Computed values

- S-treated OSi2≡Si dangling bond near the interface of the HfO2/SiO2 bilayer on Si(001), 0.5 Å into the Si from interface 4, the lower (001) face of Si against SiO2: r2SCAN (remark: one site in one model; the site was built around H, so may be tight; a lower structure may be missing; its depth differs with its charge; not checked against measurements) energy released on binding a free S atom, with the defect in charge state -1 both before and after 4.91 eV, binding energy relative to an isolated S atom with the Fermi level at Si midgap (positive = bound) 4.45 eV, E_b vs. free S atom (E_F = E_C of Si, positive if bound) 4.82 eV
- As dangling bond backed by one each of As, Ga and In, with an S atom added, near the interface of Al2O3 on As-terminated In0.5Ga0.5As(001), 0.9 Å into the In0.5Ga0.5As from interface 1, the upper As-terminated (001) face of In0.5Ga0.5As against Al2O3: r2SCAN (remark: one site in one model; the carrier is trapped on other atoms nearby; the site was built around H, so may be tight; a lower structure may be missing; the passivant also bonds to other atoms; includes a wider rearrangement of the stack; not checked against measurements) energy released on binding a free S atom, with the defect in charge state 0 both before and after 3.47 eV